- Cu2PdSc6 (Immm, #71): r2SCAN net magnetic moment μ 0.08 μB/atom
- Nd3MoO7 (P212121): HSE06 (remark: 4f levels left out) calculated direct band gap 2.15 eV
- Hf3Fe2Rh (P4/mmm): r2SCAN ρ × λ (worst axis) 14.5 ×10⁻¹⁶ Ω m², transport spin polarisation 56 %
- ordered Ga0.5Al0.5 (P-1, #2): r2SCAN unscreened plasma energy of the conduction electrons 11.87 eV, smallest eigenvalue of the unscreened plasma frequency tensor 11.30 eV, ħω of the lowest plasmon 14.67 eV, −Re(ε)/Im(ε) at a wavelength of 633 nm 3.0, solar absorptivity of the opaque material 7 %, daylight transmittance of a 10 nm film 7 %
- Ga3PdLa2 (P6_3/mmc, #194): r2SCAN average QTAIM charge of La 1.18 e, average QTAIM charge of Pd -0.96 e, average QTAIM charge of Ga -0.47 e
- Ga2RuNiY (I-4m2, #119): r2SCAN magnitude of the Ga quadrupole coupling constant 20.7 MHz, highest pure quadrupole resonance frequency of gallium 10.7 MHz
- SrTeCl6 (R-3, #148): r²SCAN+rVV10 average QTAIM charge of Sr 1.65 e, average QTAIM charge of Te 1.88 e, average QTAIM charge of Cl -0.59 e
- Na3NiAsO7C (P2_1/m, #11): r²SCAN+U Vzz(As) -1.08 ×10²¹ V/m², arsenic electric field gradient (EFG) asymmetry parameter 0.12, magnitude of the As quadrupole coupling constant 8.12 MHz, highest pure quadrupole resonance frequency of arsenic 4.07 MHz
- HgC4N2H4Br2 (C2/m, #12): r²SCAN+rVV10 shortest C–H distance 1.08 Å, shortest C–N distance 1.33 Å, shortest Hg–N distance 2.46 Å, shortest Hg–Br distance 2.76 Å
- BiPd2BaSb (P2_1/m, #11): r²SCAN+rVV10 plasma energy 3.91 eV, Fermi velocity vF (rms) 5.36 ×10⁵ m/s, ρλ 18.8 ×10⁻¹⁶ Ω m², min. plasma freq. 1.94 eV, max. plasma freq. 4.60 eV, figure of merit ρλ along the optimal transport axis 13.8 ×10⁻¹⁶ Ω m²
- SnIn (P2_1/m, #11): r2SCAN ρ × λ (worst axis) 10.3 ×10⁻¹⁶ Ω m²
- SnK2Se3 (P-1, #2): r²SCAN+rVV10 mean atoms-in-molecules (AIM) basin volume for K 22.5 Å^3, mean atoms-in-molecules (AIM) basin volume for Sn 21.5 Å^3, mean atoms-in-molecules (AIM) basin volume for Se 42.9 Å^3
- Cs2AgAuCl6 (Fm-3m): r²SCAN+rVV10 unscreened plasma energy of the conduction electrons 2.92 eV, ħω of the lowest plasmon 2.08 eV, above-plasmon transparency window width 0.00 eV, −Re(ε)/Im(ε) at a wavelength of 633 nm 0.15, solar absorptivity of the opaque material 59 %, daylight transmittance of a 10 nm film 88 %
- Ba2PoF8 (Imm2, #44): r2SCAN calculated minimum direct band gap with spin-orbit coupling 4.32 eV
- Al3Rh4Zr (R-3m, #166): r2SCAN 4d-projected electron count per Zr site in the occupied bands 2.9, normalized first moment of the occupied Zr 4d projected density of states about EF -3.79 eV, 4d-projected electron count per Rh site in the occupied bands 8.4, normalized first moment of the occupied Rh 4d projected density of states about EF -3.48 eV, 3p-projected electron count per Al site in the occupied bands 2.1, normalized first moment of the occupied Al 3p projected density of states about EF -4.36 eV
- MoW2Te2Se4 (P3m1, #156): r²SCAN shifted to the HSE06 gap with spin–orbit coupling calculated excess of the optical onset over the energy gap 0.76 eV, direct optical absorption onset E_onset at 10 μm⁻¹ 1.73 eV, 589 nm absorption coefficient due to k-conserving transitions 18 per μm, ideal PCE at 0.5 μm absorber thickness (direct transitions only) 9.3 %
- MnGaICl4 (C2/m): HSE06 calculated energy gap 3.72 eV
- Ti3CoLa2O10 (I-4m2, #119): r²SCAN+U formation enthalpy -3.25 eV/atom
- Cu2Pr2O5 (Pbam, #55): r2SCAN (remark: 4f levels left out; 4f moments left out) slope of Eg versus pressure -7.9 meV/GPa, calculated V(dE_g/dV) 1.07 eV, calculated slope of the minimum direct gap vs. ln(V/V0) 0.87 eV, d(log moment)/d(log volume) 0.38, inverse volume compressibility 135 GPa
- La5ZnSe4 (I4/mmm): r²SCAN+rVV10 mean atomic volume 28.5 Å³/atom
- RuCs2I2F4 (C2/m, #12): r²SCAN+rVV10 shifted to the HSE06 gap refractive index nc at 589 nm 1.67, RI at 589 nm (along b) 1.69, refractive index n at 589 nm for polarisation normal to (100) 2.47
- ScCuFrF6 (Imma, #74): r2SCAN energy separation to the next valence band of the same spin 0.63 eV
- ordered LaGe0.5Si1.5 (Imm2, #44): r2SCAN mean atomic volume 22.4 Å³/atom
- Ga2ZnAu2Ca (P-3m1, #164): r2SCAN incompressibility 78 GPa